Q: What does PBEsol give for a Zn-on-Al substitution in Sr3TiAl2O9 (space group P-3m1) (1/6 substitution)?
A: The electronic DOS in a window of about ±0.4 eV centered on the Fermi energy is 0.600 states/eV per atom.